orthorhombic Ta2NbIr3In3 (Amm2) by SCAN -> density of states within about 0.2 eV of the Fermi level 0.376 states/eV per atom
monoclinic sodium bismuth tungstate (C2/m) by HSE -> lattice constant a 10.23 Å, lattice constant b 11.10 Å, lattice constant c 7.264 Å, density 7.410 g/cm³, mean distance to the nearest neighbour 1.915 Å, β of the conventional cell 127.7 °
tetragonal TiW2Mn (P4/nmm), biaxially strained by +2.4% in the (001) plane, cell otherwise fixed by MGGAC -> density of states within about 0.2 eV of the Fermi level 0.525 states/eV per atom
hexagonal ScNbN2 (P-6m2) by TASK -> calculated band gap 0.00 eV
triclinic C4H8N3O4P (P1) by rVV10 (remark: doubtful) -> electron effective mass 4.60 electron masses
orthorhombic In3AlO6 (Cmc21) by MACE-MPA-0 (machine-learned potential) -> shear modulus (Hill average) 56.60 GPa, Young's modulus (Hill average) 149.7 GPa, Poisson's ratio (Hill average) 0.322, longitudinal speed of sound in a polycrystal 5.919 km/s, transverse speed of sound in a polycrystal 3.030 km/s, elastic Debye temperature 434.4 K
tetragonal Ta2IrGe2 (P4/mbm) by MACE-MPA-0 (machine-learned potential) (remark: without LO-TO splitting) -> highest zone-center phonon 278 cm⁻¹
triclinic C16H22O8 (P-1) by DD-r²SCANH -> calculated band gap 5.77 eV
trigonal Sr2SnTe3 (P-3m1), using the Ca2SnTe3 cell parameters by MACE-MPA-0 (machine-learned potential) -> elastic constant C44 41.83 GPa, Poisson's ratio (Hill average) 0.288, longitudinal speed of sound in a polycrystal 3.786 km/s, transverse speed of sound in a polycrystal 2.064 km/s, elastic Debye temperature 213.4 K
ScTaCoZn (P4mm) by PBEsol+DMFT -> largest lasting moment of a d shell in the paramagnet 0.324 μB, largest instantaneous moment of a d shell 1.479 μB, mass enhancement of the quasiparticles 1.251
Fe2MnNi (Fm-3m) by r²SCAN -> magnetic moment 2.50 μB per atom
monoclinic Ta3NiO8 (Cm) by HSE -> formation energy -2.60 eV per atom